Computed values

We ran PBE on neutral H in an interstitial position (H_i) in FeNiF4 (Cmmm) (simulation box of 24 atoms) and found that its maximum atomic displacement in the host lattice is 0.539 Å.
When the (110) B2 RuAl surface (t_film = 4.2 Å) is calculated with PBEsol, the surface energy per unit area is 2.7 J/m2.